First-principles data

Within r2SCAN+rVV10, the reaction RuCpEt(CO)2 → Ru(C5H5)Et(CO)* + CO* (RuCpEt(CO)2 = dicarbonyl(cyclopentadienyl)(ethyl)ruthenium) at a full inhibitor layer of aniline (bound by aniline → C6H6N* + ½ H2; 1.9 per nm²), less one molecule per cell, on clean Ru(0001) (surface cell area 1.57 nm²) is found to have a shorter reacting Ru-C distance at the transition state of 1.86 Å and a longer reacting Ru-C distance at the transition state of 2.58 Å.